DFT results

- LaIrPtSn2 in No. 129: DFT (r2SCAN) electronic density of states N(EF) with SO coupling 0.60 per eV per atom
- Hf3ZnIn2 in No. 123: DFT (r2SCAN) electronic density of states N(EF) with SO coupling 0.55 per eV per atom
- La2Au3Ga5 in Ibam: DFT (r2SCAN) electronic density of states N(EF) with SO coupling 0.40 per eV per atom
- AgAu6Al2 in No. 12: DFT (r2SCAN) electronic density of states N(EF) with SO coupling 0.29 per eV per atom